Calculated properties

| crystal | symmetry | case | functional | remark | surface energy [J/m^2] |
|---|---|---|---|---|---|
| RuIrSi2 | #123 | (110) face, 14.8 Å film | DFT-PBEsol | - | 0.87 |
| NaCoF4 | #65 | (010) face, 14.2 Å film | PBEsol+U | - | 0.23 |
| tetragonal WSi2 | I4/mmm | (100) surface, 6.5 Å film | PET-OMAD-S (machine-learned potential) | - | 2.84 |
| CaMg2Sb2 | P-3m1 | (0001) surface, 14.9 Å film | DFT-PBE | doubtful: it includes the strain energy of another functional's geometry | 0.60 |